Computed values

Q: What does a fit to the RPA's screening (on r2SCAN's bands) give for InSiSe3 (space group C2/m, No. 12)?
A: The range-separation parameter of the model dielectric function is 1.21 Å⁻¹.

Q: What does a fit to the RPA's screening (on r2SCAN's bands) give for Na3KH4 (space group Pm-3m, No. 221)?
A: The range-separation parameter of the model dielectric function is 1.10 Å⁻¹.

Q: What does a fit to the RPA's screening (on r2SCAN's bands) give for hexagonal LiBH4 (space group P63mc)?
A: The range-separation parameter of the model dielectric function is 1.19 Å⁻¹.

Task: estimate the a fit to the RPA's screening (on r2SCAN's bands) result for MgK2SbI (space group P4/nmm, No. 129).
Answer: range-separation parameter of the model dielectric function 1.08 Å⁻¹

Task: estimate the a fit to the RPA's screening (on r2SCAN's bands) result for BeLi2H4 (space group I-42d, No. 122).
Answer: range-separation parameter of the model dielectric function 1.18 Å⁻¹

Q: What does a fit to the RPA's screening (on r2SCAN's bands) give for LuGeSe3 (space group R-3)?
A: The range-separation parameter of the model dielectric function is 1.23 Å⁻¹.

Q: What does a fit to the RPA's screening (on r2SCAN's bands) give for GaLiO2 (space group P41212, No. 92)?
A: The range-separation parameter of the model dielectric function is 1.36 Å⁻¹.

Q: What does a fit to the RPA's screening (on r2SCAN's bands) give for Ba(N3)2 (space group I422)?
A: The range-separation parameter of the model dielectric function is 1.31 Å⁻¹.

Q: What does a fit to the RPA's screening (on r2SCAN's bands) give for GaLu3O6 (space group Cmc21, No. 36)?
A: The range-separation parameter of the model dielectric function is 1.47 Å⁻¹.

Task: estimate the a fit to the RPA's screening (on r2SCAN's bands) result for alpha-eucryptite (AlLiSiO4) (space group R3, No. 146).
Answer: range-separation parameter of the model dielectric function 1.38 Å⁻¹